Calculated properties

NaBa2ReO6 in Fm-3m, electrons by r2SCAN + SOC -> peak relaxation-time-normalized power factor at 300 K 13 ×10¹⁰ W/(m K² s), peak relaxation-time-normalized power factor at 600 K 29 ×10¹⁰ W/(m K² s), peak relaxation-time-normalized power factor at 900 K 35 ×10¹⁰ W/(m K² s)